Calculations on α-quartz silica ((0001) biaxial strain, ε∥ = +2%, ε⊥ = 0) with GGA-PBEsol yield an energy relative to the unstrained cell of 1.597 meV/atom and a mean in-plane stress, positive in tension of 1.354 GPa.
Calculations on Mg1 O5 Zn4 (R3m) (+4.5% biaxial strain parallel to (0001)) with MACE-MPA-0+D3(BJ) (machine-learned potential) yield an energy relative to the unstrained cell of 35.39 meV/atom and a mean in-plane stress, positive in tension of 9.873 GPa.
With Stillinger-Weber (force field), we obtain for CdZnSeTe (P3m1) (-1.5% uniaxial strain along [1-100]) an energy relative to the unstrained cell of 1.332 meV/atom and a uniaxial stress, positive in tension of -1.015 GPa.
With SevenNet-0 (machine-learned potential), we obtain for Mo1 W1 (Cmme) (-1.5% biaxial strain parallel to (001)) an energy relative to the unstrained cell of 5.264 meV/atom and a mean in-plane stress, positive in tension of -3.921 GPa.
With PET-MAD-S 1.6 (machine-learned potential), we obtain for K2 O3 Sn2 (I2_13) (+0.8% biaxial strain parallel to (111)) an energy relative to the unstrained cell of 0.502 meV/atom and a mean in-plane stress, positive in tension of 0.466 GPa.
With LDA, we obtain for As1 In2 P1 (P-4m2) (+2% biaxial strain parallel to (100)) an energy relative to the unstrained cell of 7.559 meV/atom and a mean in-plane stress, positive in tension of 2.340 GPa.
With PET-MAD-S 1.6 (machine-learned potential), we obtain for rhombohedral antimony (+1% [11-20] uniaxial strain) an energy relative to the unstrained cell of 0.522 meV/atom and a uniaxial stress, positive in tension of 0.542 GPa.
Calculations on Bi1 Na1 Te2 (I4_1/amd) (strained +4.5% in shear between [110] and [001]) with LDA (remark: doubtful: the cells may differ in a second way, such as a distortion that only some of them made, so their differences needn't come from the stated change) yield an energy relative to the unstrained cell of 1.893 meV/atom and a shear stress of 0.471 GPa.
With GGA-PBEsol, we obtain for Nb1 O6 Sr2 Ti1 (P4/mmm) (-3% biaxial strain parallel to (110)) an energy relative to the unstrained cell of 26.40 meV/atom and a mean in-plane stress, positive in tension of -11.71 GPa.
With GGA-PBE, we obtain for InGa2AlO6 (R3) (+1% biaxial strain in the (0001) plane, other dimensions held) an energy relative to the unstrained cell of 2.840 meV/atom and a mean in-plane stress, positive in tension of 4.708 GPa.
With PET-MAD-S 1.6 (machine-learned potential), we obtain for Al2 Pt1 Rh1 (P4/mmm) (-0.75% biaxial strain parallel to (001)) an energy relative to the unstrained cell of 0.937 meV/atom and a mean in-plane stress, positive in tension of -1.330 GPa.
Calculations on wurtzite ZnO (P63mc) (+1.2% uniaxial strain along [0001]) with Tersoff (force field) yield an energy relative to the unstrained cell of 0.788 meV/atom and a uniaxial stress, positive in tension of 1.811 GPa.
With PET-OMat-S (machine-learned potential), we obtain for Ge5 Si3 Sn2 (R3m) (-2.25% biaxial strain parallel to (11-20)) an energy relative to the unstrained cell of 10.14 meV/atom and a mean in-plane stress, positive in tension of -2.947 GPa.
With GGA-PBEsol, we obtain for NaLiAsPN4 (I-4) (+1.5% uniaxial strain along [001], other dimensions held) an energy relative to the unstrained cell of 0.834 meV/atom and a uniaxial stress, positive in tension of 1.912 GPa.
Calculations on Hf1 O8 Si2 Sn1 (I-4m2) (-1% biaxial strain parallel to (110)) with GGA-PBEsol yield an energy relative to the unstrained cell of 2.168 meV/atom and a mean in-plane stress, positive in tension of -3.264 GPa.
With PET-OMat-S+D3(BJ) (machine-learned potential), we obtain for Hg2 Te3 Zn1 (C2) (-0.5% [100] uniaxial strain) an energy relative to the unstrained cell of 0.113 meV/atom and a uniaxial stress, positive in tension of -0.242 GPa.
With CHGNet 0.3.0 (machine-learned potential), we obtain for chalcopyrite zinc germanium arsenide (uniaxial ε_[001] = -3%, ε⊥ = 0) an energy relative to the unstrained cell of 3.576 meV/atom and a uniaxial stress, positive in tension of -1.829 GPa.
Calculations on Hf3 O8 Ti1 (C222) (-1% biaxial strain parallel to (001)) with GGA-PBE yield an energy relative to the unstrained cell of 1.769 meV/atom and a mean in-plane stress, positive in tension of -1.933 GPa.
With r²SCAN, we obtain for BST50 (Cm) (+1.5% biaxial strain parallel to (001)) an energy relative to the unstrained cell of 2.178 meV/atom and a mean in-plane stress, positive in tension of 2.125 GPa.
Calculations on Pt1 Si1 Ti1 (F-43m) (+0.5% [001] uniaxial strain) with GGA-PBE yield an energy relative to the unstrained cell of 0.143 meV/atom and a uniaxial stress, positive in tension of 0.620 GPa.
With GGA-PBE, we obtain for Ga1 In3 N4 (Cm) (-1.2% biaxial strain parallel to (001)) an energy relative to the unstrained cell of 2.978 meV/atom and a mean in-plane stress, positive in tension of -2.686 GPa.
With PBEsol+D3(BJ), we obtain for In1 Sb1 Se2 Te1 (R3m) (-2% biaxial strain parallel to (0001)) an energy relative to the unstrained cell of 5.885 meV/atom and a mean in-plane stress, positive in tension of -1.785 GPa.
Calculations on Mo1 S1 Se1 (P6_3mc) (+0.8% biaxial strain parallel to (0001)) with MACE-MPA-0+D3(BJ) (machine-learned potential) yield an energy relative to the unstrained cell of 2.093 meV/atom and a mean in-plane stress, positive in tension of 2.186 GPa.
With rigid-ion Morse (force field), we obtain for Co2 Cr1 Fe3 O8 (R-3m) ((0001) biaxial strain, ε∥ = +1.5%, ε⊥ = 0) an energy relative to the unstrained cell of 5.847 meV/atom and a mean in-plane stress, positive in tension of 5.828 GPa.
Calculations on IrPtSi2 (P21/m) (+1% biaxial strain in the (010) plane) with PET-MAD-S 1.6 (machine-learned potential) yield an energy relative to the unstrained cell of 3.082 meV/atom and a mean in-plane stress, positive in tension of 3.350 GPa.
Calculations on O10 Ta3 V1 (Pm) (+1.6% biaxial strain parallel to (001)) with GGA-PBE yield an energy relative to the unstrained cell of 4.595 meV/atom and a mean in-plane stress, positive in tension of 3.459 GPa.
Calculations on S2 Se3 Te3 Zn8 (Pm) (-3% biaxial strain parallel to (001)) with CHGNet 0.3.0+D3(BJ) (machine-learned potential) yield an energy relative to the unstrained cell of 9.434 meV/atom and a mean in-plane stress, positive in tension of -2.138 GPa.
Calculations on AlBN2 (P3m1) (+1.5% biaxial strain in the (0001) plane) with PET-OMat-S (machine-learned potential) yield an energy relative to the unstrained cell of 6.581 meV/atom and a mean in-plane stress, positive in tension of 8.162 GPa.
Calculations on Cd2SSe (P3m1) (+1.5% uniaxial strain along [0001], other dimensions held) with MACE-MPA-0+D3(BJ) (machine-learned potential) yield an energy relative to the unstrained cell of 1.620 meV/atom and a uniaxial stress, positive in tension of 1.264 GPa.
Calculations on rock-salt SnTe (Fm-3m) (+2% biaxial strain in the (001) plane, other dimensions held) with LAK yield an energy relative to the unstrained cell of 9.217 meV/atom and a mean in-plane stress, positive in tension of 1.828 GPa.
With GGA-PBEsol, we obtain for As2 B3 Sb1 (P3m1) (uniaxial ε_[0001] = -2.4%, ε⊥ = 0) an energy relative to the unstrained cell of 8.657 meV/atom and a uniaxial stress, positive in tension of -7.744 GPa.
Calculations on ZrO2 (P42/nmc) (-0.5% uniaxial strain along [001]) with GGA-PBE yield an energy relative to the unstrained cell of 0.268 meV/atom and a uniaxial stress, positive in tension of -1.256 GPa.